Simulation summary

Q: What does MACE-MPA-0 (machine-learned potential) give for rhombohedral ScGaO3 (R32) (R32 order with 12% unlike pairs)?
A: The polycrystalline transverse sound velocity is 3.935 km/s and the elastic Debye temperature θD is 589.9 K.

Q: What does DFT-PBEsol give for orthorhombic GaAlAsP (Pmm2)?
A: The V/N is 21.5 Å3/atom.

Q: What does DFT-PBEsol give for naquite (FeSi) (+1.6% uniaxial strain along [111])?
A: The lowest optical phonon frequency at Γ (imaginary shown as negative) is 209.8 cm-1.

In experiments on NbO2 (P42/mnm), the density is 5.9 g/cm³ (rutile type) and a = 4.84, c = 2.99 Å (rutile type, powder).
Q: What does DFT-PBE give for rutile NbO2 (P42/mnm)?
A: The calculated density is 5.811 g/cm^3, the mean nearest-neighbor separation is 2.027 Å, the lattice parameter a is 4.950 Å, the c-axis length is 2.913 Å and the average distance from the Nb site to its 6 nearest neighbors is 2.057 Å.

Task: estimate the DFT-PBE result for monoclinic NbTi3O8 (C2/m) (+1.5% biaxial strain in the (001) plane, other dimensions held).
Answer: mean nearest-neighbor separation 2.001 Å, minimum first-shell distance around Nb 2.009 Å and longest Nb–neighbour distance in the first coordination sphere 2.041 Å

Task: estimate the PET-MAD-S 1.6+D3(BJ) (machine-learned potential) result for tetragonal ordered In0.5Al0.5Sb (P-4m2) (+2.4% uniaxial strain along [001]).
Answer: V/N 31.8 Å3/atom

Q: What does DFT-PBEsol give for EuNb2O6 (P4/mmm)?
A: The V/N is 13.5 Å3/atom.

Task: estimate the DFT-PBEsol result for a 2D sheet of WSSe (-1.6% biaxial strain in its plane).
Answer: lowest optical phonon frequency at Γ (imaginary shown as negative) 203.5 cm-1

Q: What does PET-OMat-S (machine-learned potential) give for HfNb7N8 (P2/m)?
A: The heat of formation is -1.05 eV atom⁻¹.

Q: What does SevenNet-0 (machine-learned potential) give for hexagonal CoNbSe4 (P-6m2) (remark: doubtful: it includes the strain energy of another functional's geometry)?
A: The heat of formation is -0.51 eV atom⁻¹.

Task: estimate the DFT-PBEsol result for rhombohedral LiVO2 (R3m) (remark: doubtful).
Answer: theoretical energy gap 0.00 eV

Task: estimate the DFT-PBEsol result for cubic Cs2AgBiBr6 (Fm-3m).
Answer: harmonic average of the effective mass of holes over crystal directions 0.347 mₑ

Task: estimate the DFT-PBE result for PtPdNi2Si4 (Pm) (-1% biaxial strain in the (001) plane).
Answer: V/N 13.7 Å3/atom

Task: estimate the PET-OMAD-S (machine-learned potential) result for orthorhombic Ag3Hg3Sn2 (Pmm2) (remark: without LO-TO splitting).
Answer: ω_max(Γ) 144 cm-1

Task: estimate the PET-OMat-S (machine-learned potential) result for monoclinic Li2Mn3VO8 (C2/m).
Answer: G_Hill 54.34 GPa, VRH Young's modulus 140.2 GPa, polycrystalline Poisson's ratio ν (Hill average) 0.290, longitudinal wave velocity of the polycrystalline aggregate 6.808 km/s, polycrystalline transverse sound velocity 3.703 km/s and elastic Debye temperature θD 558.1 K

Q: What does WC give for monoclinic ordered Ga0.75Al0.25N (C2/m) (remark: doubtful: it includes the strain energy of another functional's geometry)?
A: The heat of formation is -0.64 eV atom⁻¹.